Simulation summary

Task: estimate the PET-MAD-S 1.6 (machine-learned potential) result for Sr₃Bi₂ (#167) (remark: without LO-TO splitting).
Answer: maximum zone-center phonon frequency (no LO-TO splitting) 142 cm^-1

Q: What does r2SCAN meta-GGA give for Ge₂ZnS₂Te (#164) (lattice fixed to that of Ge₂SnS₂Te)?
A: The calculated band gap Eg is 0.21 eV.

Q: What does r2SCAN+D3(BJ) give for Si₆H₁₂N₃OP (#160)?
A: The enthalpy of formation is -0.33 eV atom⁻¹.

Task: estimate the PET-OMat-S (machine-learned potential) result for V₂Pt₃Zn (#123) (+0.8% (110) biaxial strain).
Answer: volume per atom 14.5 Å³ per atom

Q: What does PET-OMAD-S (machine-learned potential) give for Ag₃TeSe₄ (#221) (ordered C2/m structure with 50% unlike-atom pairs)?
A: The volume per atom is 21.4 Å³ per atom.

Task: estimate the SevenNet-l3i5+D3(BJ) (machine-learned potential) result for Sr₄Zr₃O₁₀ (#139) (+1% uniaxial deformation along [100]).
Answer: volume per atom 15.1 Å³ per atom

Task: estimate the DFT-LDA result for C₁₁H₈BrN₃O (#2) (at p = 1 GPa) (remark: doubtful).
Answer: effective mass of electrons 2.71 m_e

Q: What does HSE06 hybrid DFT give for CuAl5 (P-3m1)?
A: The D(E) averaged from about 0.2 eV below to about 0.2 eV above EF is 0.361 states/eV per atom.